Simulation summary

With r2SCAN+rVV10, we obtain for NaLa₅Se₈ (I-4) an electrons per atom (filled shells, La 5d) of 1.8, an electrons per atom (filled shells, La 4f) of 0.2, a band centre from the valence band top (filled shells, La 4f) of -1.19 eV, an electrons per atom (filled shells, Se 4p) of 4.7 and a band centre from the valence band top (filled shells, Se 4p) of -1.79 eV. With r2SCAN+rVV10, we obtain for Ba3In2Se6 (C2/c) an electron mass (along b) of 0.21 m_e, an electron mass (at 13° from [101]) of 0.28 m_e and an electron mass (at 15° from [10−1]) of 0.36 m_e. Calculations on Ba₄Au₂In (Cmmm) with r2SCAN meta-GGA yield a unscreened plasma energy of free electrons of 2.84 eV, a least unscreened plasma energy over polarisations of 2.50 eV, a lowest plasmon of 8.64 eV, a plasmonic quality −ε1/ε2 at 633 nm of 0.63, a sunlight absorbed by an opaque piece of 47 % and a daylight through a 10 nm film of 52 %. Calculations on MnPt₁₂Ga₃ (P4/mmm) with r2SCAN meta-GGA yield a calculated band gap of 0.00 eV. Calculations on C₄H₃O₂N₂I (P2₁) with r2SCAN+rVV10 shifted to the HSE06 gap yield a refractive index at 589 nm (along a) of 1.80, a refractive index at 589 nm (along b) of 1.91 and a refractive index at 589 nm (perpendicular to the ab plane) of 2.00. With r2SCAN meta-GGA, we obtain for Pu2O2(CN2) (P-3m1) a hole mass (in the ab plane) of 13 m_e. Calculations on LaSnF₇ (P2₁) with r2SCAN + SOC yield a r2SCAN gap with the coupling of 6.38 eV. Calculations on AlF3 (Cmcm) with r2SCAN meta-GGA yield an electron mass (along a) of 0.59 m_e, an electron mass (along b) of 0.59 m_e and an electron mass (along c) of 0.59 m_e. With r2SCAN meta-GGA, we obtain for CaRh₆Zn₅ (Immm) a volume of 14.2 Å³ per atom. With r2SCAN meta-GGA, we obtain for Rb₄PtSi₂O₇ (P-1) a volume of 19.0 Å³ per atom. Calculations on SrZnV2O7 (P21/c) with r2SCAN meta-GGA yield a distance to the next valence band of 0.00 eV. Calculations on Sr₃Ca₁₂Mg (P4/mmm) with r2SCAN meta-GGA yield a unscreened plasma energy of free electrons of 2.97 eV, a least unscreened plasma energy over polarisations of 2.57 eV, a lowest plasmon of 4.14 eV, a width of clear window above plasmon of 0.00 eV, a plasmonic quality −ε1/ε2 at 633 nm of 2.2 and a sunlight absorbed by an opaque piece of 25 %.